Computed values

1. the aqueous oxidation of the Si-Si bond of Si(OH)3-SiH2PH2 (a cluster model of phosphorus-doped silicon) by HO2⁻, 3 further explicit waters, etchant at 1 mol/L, multistep oxidation: PBE0-D3(BJ)/SMD//B3LYP-D4 (remark: this method missed its lab check) G(reactant complex) − G(separated reactants) at 25 °C -20.5 kJ mol⁻¹, Gibbs free energy of the first transition state (Si-O bond formation) relative to the separated reactants at 25 °C 21.5 kJ mol⁻¹, ΔG(separated reactants → intermediate adduct) at 25 °C 5.5 kJ mol⁻¹, ΔG(TS2) vs. separated reactants (Si–O formation, Si–Si and O–O scission, H transfer, 25 °C) 21.4 kJ mol⁻¹, Gibbs energy ΔG of the post-reactive complex relative to the reactants at infinite separation (25 °C) -539.4 kJ mol⁻¹
2. Si-Si bond cleavage in Si(SiH3)F2-SiH3 (a cluster model of silicon) by F⁻ in aqueous solution, no additional explicit H2O molecules, 1 mol/L etchant, associative route: PBE0-D3(BJ)/SMD//B3LYP-D4 (remark: this method missed its lab check; with so few waters the separated reactants lie too high, so the etchant seems too reactive) G(reactant complex) − G(separated reactants) at 25 °C 16.8 kJ mol⁻¹, ΔG(separated reactants → intermediate adduct) at 25 °C -87.6 kJ mol⁻¹, Gibbs energy ΔG of the post-reactive complex relative to the reactants at infinite separation (25 °C) -19.9 kJ mol⁻¹